Computed values

At the PBE level, KSrHfBiO$_{6}$ [No. 216] shows a mean atomic volume of 15 A^3/atom.